Simulation summary

Compound, Space group, System, Functional, Remark, Result
SiO2 on Si0.75Ge0.25(110) strained to Si, -, Si atom (bonded to 1 O at 1.87 Å and 3 Si at 2.34 to 2.38 Å; 2.5 Å from the defect's centre; 0.8 Å into the Si0.75Ge0.25 from the interface) at interstitial H (charge +1; 1.2 Å into the amorphous SiO2 from the interface) in a stack, r2SCAN ΔSCF on HSE06 geometries, atoms' shifts narrowly missed their lab check; one small model of the interface; the frozen core made Si's shifts 12% too large in test molecules, core-level Si 2p binding-energy shift (relative to the mean line inside the Si0.75Ge0.25 without the defect) 1.55 eV
Hf0.5Zr0.5O2/SiO2 on Si(001), -, Si atom (bonded to 4 Si at 2.34 to 2.35 Å; 2.7 Å from the defect's centre; 7.1 Å into the Si from the Si/SiO2 interface at the channel's lower face) at interstitial H (charge -1; 7.4 Å into the Si from the Si/SiO2 interface at the channel's lower face) in a stack, r2SCAN ΔSCF on HSE06 geometries, atoms' shifts narrowly missed their lab check; one small model of the interface; the frozen core made Si's shifts 12% too large in test molecules, core-level Si 2p binding-energy shift (relative to the mean line inside the Si without the defect) -0.43 eV
model 2 of an amorphous SiO2 film on amorphous InGaZnO4, -, Si atom (bonded to 4 O at 1.59 to 1.68 Å; 2.8 Å from the defect's centre; 3.6 Å into the amorphous SiO2 from the interface) at an O vacancy (charge +2; 2.9 Å into the amorphous SiO2 from the interface) in a stack, r2SCAN ΔSCF on HSE06 geometries, atoms' shifts narrowly missed their lab check; one small model of the interface; includes a wider rearrangement of the stack; atoms move off their sites; the frozen core made Si's shifts 12% too large in test molecules, core-level Si 2p binding-energy shift (relative to the mean line inside the amorphous SiO2 without the defect) 0.99 eV
SiO2 on 4H-SiC(1-100), -, Si atom (bonded to 4 O at 1.57 to 1.71 Å; 3.2 Å from the defect's centre; 2.0 Å into the amorphous SiO2 from the interface) at a Si dangling bond (backed by three C) (charge +1; 0.6 Å into the 4H-SiC from the interface) in a stack, PBEsol ΔSCF on HSE06 geometries, atoms' shifts narrowly missed their lab check; one small model of the interface; the frozen core made Si's shifts 12% too large in test molecules; includes this model's interface dipole, core-level Si 2p binding-energy shift (relative to the mean line inside the 4H-SiC without the defect) 3.03 eV; initial-state part of the Si 2p shift (relative to the mean line inside the 4H-SiC without the defect) 1.97 eV; final-state (screening) part of the Si 2p shift (relative to the mean line inside the 4H-SiC without the defect) 1.06 eV
(001)Si/Al2O3 structure, -, Si atom (bonded to 1 H at 1.59 Å and 3 Si at 2.33 to 2.35 Å; bonded to the added H; 7.0 Å into the Si from the interface) at interstitial H (charge +1; 7.8 Å into the Si from the interface) in a stack, HSE06 ΔSCF, atoms' shifts narrowly missed their lab check; one small model of the interface; the frozen core made Si's shifts 12% too large in test molecules, core-level Si 2p binding-energy shift (relative to the same atom without the defect) 1.13 eV
SiO2 on Si(001), -, "Si atom (bonded to 3 O at 1.63 to 1.65 Å and 1 B at 2.02 Å; bonded to the added B; 0.3 Å into the Si from the interface) at a Si dangling bond (backed by three Si, a model of the Pb1 centre) with B in place of the Si (charge -1; spin moment 1 μB; 1.0 Å into the Si from the interface) in a stack", r2SCAN ΔSCF on HSE06 geometries, atoms' shifts narrowly missed their lab check; one small model of the interface; the mean of any spin-split line; the frozen core made Si's shifts 12% too large in test molecules, core-level Si 2p binding-energy shift (relative to the mean line inside the Si without the defect) 1.45 eV
(001)Si/Si4O5N2 structure, -, "Si atom (bonded to 1 O at 1.68 Å and 3 Si at 2.33 to 2.44 Å; bonded to the added O; 0.9 Å into the Si from the interface) at a Si dangling bond (backed by three Si, a model of the Pb1 centre) with added O (charge +1; 0.5 Å into the Si from the interface) in a stack", r2SCAN ΔSCF on HSE06 geometries, atoms' shifts narrowly missed their lab check; one small model of the interface; the frozen core made Si's shifts 12% too large in test molecules, core-level Si 2p binding-energy shift (relative to the same atom without the defect) 1.54 eV
orthorhombic-phase (100) Hf0.5Zr0.5O2 on top of a-SiO2, -, Si atom (bonded to 4 O at 1.59 to 1.80 Å; 2.7 Å from the defect's centre; 4.5 Å into the amorphous SiO2 from the interface) at an O vacancy (charge +2; 5.7 Å into the amorphous SiO2 from the interface) in a stack, r2SCAN ΔSCF on HSE06 geometries, atoms' shifts narrowly missed their lab check; one small model of the interface; the alloy is an ordered stand-in; includes a wider rearrangement of the stack; the frozen core made Si's shifts 12% too large in test molecules, core-level Si 2p binding-energy shift (relative to the mean line inside the amorphous SiO2 without the defect) 1.16 eV
Si2N2O on Si(001), -, Si atom (bonded to 3 N at 1.64 to 1.85 Å and 1 O at 1.66 Å; 0.0 Å from the defect's centre; 3.6 Å into the amorphous Si2N2O from the interface) at a Si dangling bond (backed by two N and one O) (charge +1; 3.6 Å into the amorphous Si2N2O from the interface) in a stack, PBEsol ΔSCF on HSE06 geometries, atoms' shifts narrowly missed their lab check; one small model of the interface; the frozen core made Si's shifts 12% too large in test molecules, core-level Si 2p binding-energy shift (relative to the same atom without the defect) 1.43 eV; initial-state part of the Si 2p shift (relative to the same atom without the defect) 1.51 eV; final-state (screening) part of the Si 2p shift (relative to the same atom without the defect) -0.08 eV
(001)Si/HfO2 structure, -, Si atom (bonded to 2 O at 1.63 to 1.64 Å and 2 Si at 2.33 Å; bonded to the added O; 0.6 Å into the Si from the interface) at a Si dangling bond (backed by two Si and one O) with added OH (charge 0; 0.4 Å into the amorphous HfO2 from the interface) in a stack, HSE06 ΔSCF, atoms' shifts narrowly missed their lab check; one small model of the interface; the frozen core made Si's shifts 12% too large in test molecules, core-level Si 2p binding-energy shift (relative to the same atom without the defect) 0.43 eV
HfO2/SiO2/Si(001), -, Si atom (bonded to 1 O at 1.61 Å and 3 Si at 2.33 to 2.35 Å; bonded to the added O; 7.5 Å into the Si from the Si/SiO2 interface at the channel's upper face) at interstitial O (charge 0; 6.5 Å into the Si from the Si/SiO2 interface at the channel's upper face) in a stack, HSE06 ΔSCF, atoms' shifts narrowly missed their lab check; one small model of the interface; the frozen core made Si's shifts 12% too large in test molecules, core-level Si 2p binding-energy shift (relative to the same atom without the defect) 0.54 eV
zinc-blende GaP, F-43m, "Si on Ga's site next to Si on Ga's site, charge 0, atom: Si with 3 P at 2.25 to 2.26 Å and 1 Si at 2.54 Å, part of the defect", HSE06 ΔSCF on r2SCAN geometries, such values missed their lab check; one k-point can split like atoms by about 0.3 eV; the frozen core may make Si's shifts 10 to 20% too large, core-level Si 2p binding-energy shift (relative to Si on Ga's site at charge +1) -1.40 eV
wurtzite ZnO, P63mc, "Ag on Zn's site next to Si on Zn's site, charge +1, atom: Si with 4 O at 1.63 to 1.67 Å, part of the defect", r2SCAN ΔSCF, such values missed their lab check; the frozen core may make Si's shifts 10 to 20% too large, core-level Si 2p binding-energy shift (relative to Si on Zn's site at charge +2) -0.49 eV; initial-state part of the Si 2p shift (relative to Si on Zn's site at charge +2) -0.49 eV; final-state (screening) part of the Si 2p shift (relative to Si on Zn's site at charge +2) 0.00 eV
m-HfO2(001) on a-SiO2, -, Si atom (bonded to 3 O at 1.64 to 1.69 Å and 1 N at 1.67 Å; bonded to the added N; 0.6 Å into the amorphous SiO2 from the interface) at an O vacancy with added N (charge -1; 0.3 Å into the monoclinic HfO2 from the interface) in a stack, HSE06 ΔSCF, atoms' shifts narrowly missed their lab check; one small model of the interface; the frozen core made Si's shifts 12% too large in test molecules, core-level Si 2p binding-energy shift (relative to the mean line inside the amorphous SiO2 without the defect) -1.70 eV
SiO2-capped Si0.5Ge0.5(001) pseudomorphically strained to silicon, -, "Si atom (bonded to 1 H at 1.48 Å, 2 O at 1.62 to 1.64 Å and 1 Si at 2.30 Å; bonded to the added H; at the interface) at interstitial H (charge -1; 1.0 Å into the amorphous SiO2 from the interface) in a stack", PBEsol ΔSCF on HSE06 geometries, atoms' shifts narrowly missed their lab check; one small model of the interface; the alloy is an ordered stand-in; includes a wider rearrangement of the stack; atoms move off their sites; the frozen core made Si's shifts 12% too large in test molecules, core-level Si 2p binding-energy shift (relative to the same atom without the defect) -0.68 eV; initial-state part of the Si 2p shift (relative to the same atom without the defect) -0.62 eV; final-state (screening) part of the Si 2p shift (relative to the same atom without the defect) -0.06 eV
h-boron nitride, P6_3/mmc, "(C_N–Si_B) defect complex, at the measured lattice, charge 0, atom: Si with 1 C at 1.64 Å and 2 N at 1.64 Å, part of the defect", PBEsol ΔSCF on r2SCAN geometries, such values missed their lab check; the frozen core may make Si's shifts 10 to 20% too large, core-level Si 2p binding-energy shift (relative to Si on B's site at charge +1) -2.23 eV